r2SCAN meta-GGA gives iridium substituting for cobalt (Ir_Co) (site 4 of 5) in Co5Pt7 (Cm) (1 out of 15) a substitution energy of 0.42 eV.

DFT (PBEsol) predicts that nickel substituting for iridium (Ni_Ir) in skutterudite iridium triarsenide (1 out of 8) has a substitution energy of 1.27 eV.

AM05 gives zinc substituting for magnesium (Zn_Mg) in Cu5Mg (F-43m) (1 out of 4) (remark: doubtful: it includes the strain energy of another functional's geometry) a substitution energy of 0.64 eV.

HSE06 hybrid DFT predicts that sulfur substituting for selenium (S_Se) (4-fold site) in InRh4Se8 (I-4m2) (1 out of 16) (remark: doubtful: it includes the strain energy of another functional's geometry) has a substitution energy of -0.06 eV.

r2SCAN+D3(BJ) predicts that tantalum substituting for titanium (Ta_Ti) in orthorhombic calcium titanate (Pnma) (1 out of 8) has a substitution energy of 0.90 eV.

SevenNet-0 (machine-learned potential) gives molybdenum substituting for hafnium (Mo_Hf) in Hf2PSe2 (R-3m) (1 out of 14) (remark: doubtful: it includes the strain energy of another functional's geometry) a substitution energy of 2.04 eV.

DFT (PBEsol) predicts that zinc substituting for magnesium (Zn_Mg) in BeMgP4Sn2 (I-4) (1 out of 4) has a substitution energy of 0.33 eV.

r2SCAN meta-GGA predicts that Cl substituting for S (site 1 of 2) in Zn4S2SeTe (Pm) (under -2.4% of biaxial strain in the (001) plane ({10-10} on the underlying hexagonal axes), 1 in 8) (remark: doubtful: it includes the strain energy of another functional's geometry) has a substitution energy of 1.52 eV.

r2SCAN meta-GGA gives cadmium substituting for zirconium (Cd_Zr) (6-fold site) in AlC2Zr3 MAX phase (1 out of 18) a substitution energy of 5.77 eV.

r2SCAN meta-GGA predicts that aluminum substituting for germanium (Al_Ge) in CaGe2Pd5Y (P4/mmm) (1 out of 8) has a substitution energy of -0.21 eV.

PET-OMAD-S (machine-learned potential) predicts that V substituting for Ti (next to 3 Al, 12 Mn and 1 Ti) in Ti3Mn8Al (P3m1) (1 in 9) has a substitution energy of 0.53 eV.

r2SCAN+SOC gives indium substituting for rhodium (In_Rh) in Rh3W (P63/mmc) (1 out of 18) (remark: doubtful: it includes the strain energy of another functional's geometry) a substitution energy of 1.09 eV.

r2SCAN meta-GGA gives cobalt substituting for copper (Co_Cu) in Bi3CuLa5 (P63/mcm) (1 out of 4) (remark: doubtful: the cells may be in different spin or electronic states, so their differences needn't come from the stated change) a substitution energy of 0.12 eV.

WC predicts that sulfur substituting for nitrogen (S_N) in FeNTi3 (Cmcm) (1 out of 6) (remark: doubtful: it includes the strain energy of another functional's geometry) has a substitution energy of 2.18 eV.

BEEF-vdW gives O substituting for F (next to 6 F and 3 La) in LaF3 (P-3c1) (1 in 54) (remark: doubtful: it includes the strain energy of another functional's geometry) a substitution energy of 3.88 eV.

HSE06 hybrid DFT gives antimony substituting for sulfur (Sb_S) (site 2 of 3) in AsCu3S4 (Pmn21) (1 out of 16) a substitution energy of 2.11 eV.